compound	case	theory	remark	C_Q(¹¹⁵In) [MHz]	electric field gradient asymmetry parameter
amorphous InGaZnO4	In atom (bonded to 6 O at 2.08 to 2.58 Å), defect-free, quenched sample 3	r2SCAN	such values missed their lab check, which had only other elements; a learned potential made the glass	401	0.60